Calculations on Ga6S6TeSe2 (space group #12) with r2SCAN+D3(BJ) (remark: doubtful: it includes the strain energy of another functional's geometry) yield an alloy formation enthalpy from the R-3m parent compounds Ga2S2Te and Ga2S2Se of 13.42 meV atom⁻¹.